Simulation summary

CH4 on clean Si0.5Ge0.5(100), p(2×2) reconstruction with asymmetric (buckled) dimers, molecularly adsorbed at 0.82 per nm² by r2SCAN+rVV10 (remark: one random arrangement of the alloy) => E_def(surface) 0.00 eV, adsorbate deformation energy 0.00 eV, adsorbate-slab interaction energy, excluding deformation energies -0.19 eV, dispersion component of the adsorption energy from the nonlocal correlation functional -0.11 eV, change in vibrational zero-point energy (ZPE) due to adsorption 0.01 eV, highest normal-mode wavenumber of the adsorbate in the harmonic approximation 3137 cm⁻¹
atomic chlorine adsorbed on the GaN(10-10) surface with one OH on each topmost Ga atom and one H on each topmost N atom, surface concentration 1.01E14 cm-2 by r2SCAN+rVV10 => E_def(surface) 0.17 eV, adsorbate-slab interaction energy, excluding deformation energies -1.13 eV, dispersion component of the adsorption energy from the nonlocal correlation functional -0.14 eV, change in vibrational zero-point energy (ZPE) due to adsorption 0.02 eV, highest normal-mode wavenumber of the adsorbate in the harmonic approximation 175 cm⁻¹
HfI4 adsorption on Si(100)-2×1 with a single H on each atom of every dimer, molecularly adsorbed at 0.85 per nm² by r2SCAN+rVV10 => E_def(surface) 0.01 eV, adsorbate deformation energy 0.01 eV, adsorbate-slab interaction energy, excluding deformation energies -0.48 eV, dispersion component of the adsorption energy from the nonlocal correlation functional -0.40 eV, change in vibrational zero-point energy (ZPE) due to adsorption 0.01 eV, highest normal-mode wavenumber of the adsorbate in the harmonic approximation 217 cm⁻¹
Hf(NMe2)4 adsorbed on aminated monoclinic HfO2(001), with 3.8 bridging NH2 and 3.8 bridging OH per nm², molecularly adsorbed at 0.95 per nm² by r2SCAN+rVV10 (remark: the surface is metastable, as it has a lower form; at best metastable, as a reacted form is lower in r2SCAN+rVV10) => E_def(surface) 1.04 eV, adsorbate deformation energy 2.80 eV, adsorbate-slab interaction energy, excluding deformation energies -5.34 eV, dispersion component of the adsorption energy from the nonlocal correlation functional -1.15 eV
EtSH adsorbed on amorphous Al2O3 with 7.2 F per nm², molecularly adsorbed at 0.90 per nm² by r2SCAN+rVV10 (remark: one small patch, and a learned potential made the glass; the surface is metastable, as it has a lower form; a bond of the surface opens) => E_def(surface) 0.52 eV, adsorbate deformation energy 0.04 eV, adsorbate-slab interaction energy, excluding deformation energies -1.84 eV, dispersion component of the adsorption energy from the nonlocal correlation functional -0.23 eV
SiF4 adsorbed at the hydroxylated (001) surface of anatase TiO2, with a terminal OH density of 4.7 nm⁻², molecularly adsorbed at 0.78 per nm² by r2SCAN+rVV10 (remark: distant slab atoms move, so it may depend on the cell's size; the real surface's reconstruction is left out) => E_def(surface) 1.46 eV, adsorbate deformation energy 2.98 eV, adsorbate-slab interaction energy, excluding deformation energies -5.58 eV, dispersion component of the adsorption energy from the nonlocal correlation functional -0.34 eV, change in vibrational zero-point energy (ZPE) due to adsorption 0.03 eV, highest normal-mode wavenumber of the adsorbate in the harmonic approximation 988 cm⁻¹
B2H6 on dehydrated amorphous SiO2 with strained, exposed Si and 1.4 free OH/nm², molecularly adsorbed at 0.69 per nm² by r2SCAN+rVV10 (remark: one small patch, and a learned potential made the glass; the surface is metastable, as it has a lower form) => E_def(surface) 0.01 eV, adsorbate deformation energy 0.00 eV, adsorbate-slab interaction energy, excluding deformation energies -0.39 eV, dispersion component of the adsorption energy from the nonlocal correlation functional -0.20 eV
BuSH adsorbed on bare Ru(0001), coverage 0.99 per nm², intact by r2SCAN+rVV10 (remark: at best metastable, as a reacted form is lower in r2SCAN+rVV10) => E_def(surface) 0.10 eV, adsorbate deformation energy 0.06 eV, adsorbate-slab interaction energy, excluding deformation energies -2.25 eV, dispersion component of the adsorption energy from the nonlocal correlation functional -0.58 eV
AlMe3 adsorbed on TiN(111), with a full layer of F in the places of the next N, coverage 1.08 per nm², intact by r2SCAN+rVV10 (remark: an idealized termination) => E_def(surface) 0.08 eV, adsorbate deformation energy 0.09 eV, adsorbate-slab interaction energy, excluding deformation energies -0.71 eV, dispersion component of the adsorption energy from the nonlocal correlation functional -0.36 eV
Si2Cl6 on hydroxylated h-La2O3(0001) (10.0 OH/nm²), molecularly adsorbed at 0.83 per nm² by r2SCAN+rVV10 (remark: one of several forms of this termination; the surface is metastable, as it has a lower form; at best metastable, as a reacted form is lower in r2SCAN+rVV10; a bond of the surface opens) => E_def(surface) 2.56 eV, adsorbate deformation energy 3.45 eV, adsorbate-slab interaction energy, excluding deformation energies -8.66 eV, dispersion component of the adsorption energy from the nonlocal correlation functional -0.61 eV
atomic Cl adsorbed on bare β-Si3N4(0001), coverage 0.67 per nm² by r2SCAN+rVV10 (remark: the surface is metastable, as it has a lower form) => E_def(surface) 1.07 eV, adsorbate-slab interaction energy, excluding deformation energies -4.38 eV, dispersion component of the adsorption energy from the nonlocal correlation functional -0.12 eV, change in vibrational zero-point energy (ZPE) due to adsorption 0.04 eV, highest normal-mode wavenumber of the adsorbate in the harmonic approximation 628 cm⁻¹
CH4 adsorption on Ge(100)-2×1 with a single H on each atom of every dimer, molecularly adsorbed at 0.78 per nm² by r2SCAN+rVV10 => E_def(surface) 0.00 eV, adsorbate deformation energy 0.00 eV, adsorbate-slab interaction energy, excluding deformation energies -0.13 eV, dispersion component of the adsorption energy from the nonlocal correlation functional -0.10 eV, change in vibrational zero-point energy (ZPE) due to adsorption 0.03 eV, highest normal-mode wavenumber of the adsorbate in the harmonic approximation 3146 cm⁻¹
N atom adsorbed on the clean Mo(110) surface, surface concentration 0.89E14 cm-2 by r2SCAN+rVV10 => E_def(surface) 0.18 eV, adsorbate-slab interaction energy, excluding deformation energies -6.93 eV, dispersion component of the adsorption energy from the nonlocal correlation functional -0.10 eV, change in vibrational zero-point energy (ZPE) due to adsorption 0.08 eV, highest normal-mode wavenumber of the adsorbate in the harmonic approximation 565 cm⁻¹
BuOH adsorbed on bare α-MoO3(010), molecularly adsorbed at 0.77 per nm² by r2SCAN+rVV10 => E_def(surface) 0.09 eV, adsorbate deformation energy 0.02 eV, adsorbate-slab interaction energy, excluding deformation energies -0.65 eV, dispersion component of the adsorption energy from the nonlocal correlation functional -0.32 eV
N2O on 1 ML H-capped 4H-SiC(0001) (one H atop each top Si), molecularly adsorbed at 1.02 per nm² by r2SCAN+rVV10 (remark: at best metastable, as a reacted form is lower in r2SCAN+rVV10) => E_def(surface) 0.00 eV, adsorbate deformation energy 0.00 eV, adsorbate-slab interaction energy, excluding deformation energies -0.13 eV, dispersion component of the adsorption energy from the nonlocal correlation functional -0.10 eV, change in vibrational zero-point energy (ZPE) due to adsorption 0.01 eV, highest normal-mode wavenumber of the adsorbate in the harmonic approximation 2337 cm⁻¹
SiH3Cl on a (2×2)-O overlayer at fcc hollows on Ir(111), θ_O = 1/4 ML, molecularly adsorbed at 0.98 per nm² by r2SCAN+rVV10 (remark: at best metastable, as a reacted form is lower in r2SCAN+rVV10) => E_def(surface) 0.05 eV, adsorbate deformation energy 0.05 eV, adsorbate-slab interaction energy, excluding deformation energies -0.83 eV, dispersion component of the adsorption energy from the nonlocal correlation functional -0.37 eV, change in vibrational zero-point energy (ZPE) due to adsorption 0.02 eV, highest normal-mode wavenumber of the adsorbate in the harmonic approximation 2298 cm⁻¹
InI3 adsorbed on bare Cu(111), coverage 1.14 per nm², intact by r2SCAN+rVV10 (remark: partly dissociated, with a bond stretched by over 18%; at best metastable, as a reacted form is lower in r2SCAN+rVV10) => E_def(surface) 0.05 eV, adsorbate deformation energy 3.00 eV, adsorbate-slab interaction energy, excluding deformation energies -6.43 eV, dispersion component of the adsorption energy from the nonlocal correlation functional -0.81 eV, change in vibrational zero-point energy (ZPE) due to adsorption 0.00 eV, highest normal-mode wavenumber of the adsorbate in the harmonic approximation 106 cm⁻¹